Simulation summary

- SiO2 on 4H-SiC(0001) and (000-1), Si atom (bonded to 4 C at 1.86 to 1.89 Å; 2.5 Å from the defect's centre; 1.4 Å into the 4H-SiC from the interface at the C face (000-1) of 4H-SiC) at a C dangling bond (backed by three Si) with added NH2 (charge 0; 0.6 Å into the amorphous SiO2 from the interface at the C face (000-1) of 4H-SiC) in a stack: HSE06 ΔSCF (remark: atoms' shifts narrowly missed their lab check; one small model of the interface; the frozen core made Si's shifts 12% too large in test molecules) ΔE_B(Si 2p) relative to the mean E_B inside the 4H-SiC without the defect -0.19 eV
- atomistic model 3 of SiO2 on the (001) surface of silicon, Si atom (bonded to 3 O at 1.63 to 1.64 Å and 1 Si at 2.32 Å; bonded to the added O; 0.3 Å into the Si from the interface) at a regular Si-Si bond with added O (charge 0; 1.5 Å into the Si from the interface) in a stack: PBEsol ΔSCF on HSE06 geometries (remark: atoms' shifts narrowly missed their lab check; one small model of the interface; the frozen core made Si's shifts 12% too large in test molecules) Si 2p CLS vs. the average BE inside defect-free Si 2.41 eV, initial-state part of ΔE_B(Si 2p) w.r.t. the mean E_B of interior sites in the Si with the defect absent 1.24 eV, final-state component of the Si 2p CLS (vs. defect-free Si interior average) 1.17 eV
- 4H-SiC (space group P63mc), N on C's site next to O on C's site, 4H polytype, charge -1, on the C site with 4 Si at 1.89 Å and the C site with 4 Si at 1.88 to 1.90 Å, atom: Si with 1 O at 1.64 Å, 2 C at 1.87 to 1.89 Å and 2 Si at 2.34 to 2.64 Å, 1.6 Å from the defect: HSE06 ΔSCF on r²SCAN geometries (remark: such values missed their lab check; the frozen core may make Si's shifts 10 to 20% too large) Si 2p binding energy shift with respect to the corresponding site in the pristine bulk -0.83 eV, Si 2p BE shift referenced to the mean over Si sites in the pristine host -0.85 eV
- Si4O5N2 on Si(001), Si atom (bonded to 2 N at 1.80 to 1.88 Å and 2 Si at 2.40 to 2.51 Å; 1.6 Å from the defect's centre; 1.5 Å into the amorphous Si4O5N2 from the interface) at an N vacancy (charge 0; spin moment 1 μB; 1.6 Å into the amorphous Si4O5N2 from the interface) in a stack: PBEsol ΔSCF on HSE06 geometries (remark: atoms' shifts narrowly missed their lab check; one small model of the interface; the mean of any spin-split line; the carrier is trapped on other atoms nearby; the frozen core made Si's shifts 12% too large in test molecules) Si 2p chemical shift relative to the same atom in the absence of the defect -0.24 eV
- monoclinic-phase (001) HfO2 on top of a-SiO2, Si atom (bonded to 4 O at 1.62 to 1.66 Å; 2.7 Å from the defect's centre; 4.4 Å into the amorphous SiO2 from the interface) at an O vacancy (charge +2; 6.2 Å into the amorphous SiO2 from the interface) in a stack: HSE06 ΔSCF (remark: atoms' shifts narrowly missed their lab check; one small model of the interface; includes a wider rearrangement of the stack; atoms move off their sites; the frozen core made Si's shifts 12% too large in test molecules; not converged with the cell's size) ΔBE(Si 2p) vs. the interior mean of defect-free amorphous SiO2 1.00 eV